Calculated properties

* Ca4Sb2S (I4/mmm): PET-MAD-S 1.6 (machine-learned potential) formation energy per atom -1.5 eV/atom
* Ca₂NbO₄ (#139): HSE06 formation energy per atom -2.8 eV/atom
* FePt₆Au (#139): PBEsol formation energy per atom 0.0 eV/atom
* Hg3Cd3SSe5 (P3m1): vdW-DF-cx formation energy per atom -0.4 eV/atom
* ZnN₆ (#5): PET-MAD-S 1.6+D3(BJ) (machine-learned potential) formation energy per atom 0.3 eV/atom [experiment: ZnN6 (phase not stated): formation enthalpy 50.8 kcal/mol, or 0.315 eV/atom]
* VRuCoSi3 (Pmm2): PBEsol formation energy per atom -0.4 eV/atom
* Fe₃Co₂Pt (#164): r²SCAN formation energy per atom -0.2 eV/atom
* Mg6SiGe3 (Immm): rSCAN (remark: doubtful: it includes the strain energy of another functional's geometry) formation energy per atom -0.1 eV/atom
* In₂AlSe₄ (#112): PBEsol formation energy per atom -0.5 eV/atom
* MgPd₂Ag (#225): OFR2 formation energy per atom -0.4 eV/atom
* TbPt₂Si₂ (#139): MACE-MPA-0 (machine-learned potential) formation energy per atom -1.0 eV/atom
* TaAlSi (#151): mBEEF formation energy per atom -0.3 eV/atom
* HfSe₂ (#29): r²SCAN formation energy per atom -1.4 eV/atom
* Ge₂Sn₃S₂Se₈ (#156): r2SCAN-L (remark: doubtful: it includes the strain energy of another functional's geometry) formation energy per atom -0.3 eV/atom
* PdCo₃Ni₄Ge₄ (#156): rMS-RPBEl (remark: doubtful: it includes the strain energy of another functional's geometry) formation energy per atom -0.2 eV/atom
* MgCdGe (#216): r²SCAN formation energy per atom -0.1 eV/atom
* Sc₂Sb₂Se₃Te₃ (#6): SG4 (remark: doubtful: the cells may differ in a second way, such as a distortion that only some of them made, so their differences needn't come from the stated change) formation energy per atom -0.4 eV/atom
* RbNbS₃ (#38): PET-OMAD-S (machine-learned potential) formation energy per atom -1.0 eV/atom
* Ta2Ti3 (C2/m): r²SCAN formation energy per atom 0.1 eV/atom
* NaGaHfTe4 (Cm): r²SCAN formation energy per atom -0.7 eV/atom
* Ba2BiCl (R-3m): r²SCAN formation energy per atom -1.8 eV/atom
* Y₃Cu₄Ge₄ (#71): PBEsol formation energy per atom -0.7 eV/atom
* Mn₃Ni (#139): TM (remark: doubtful: it includes the strain energy of another functional's geometry) formation energy per atom 0.0 eV/atom
* SrTaNO₂ (#99): SevenNet-l3i5 (machine-learned potential) formation energy per atom -2.4 eV/atom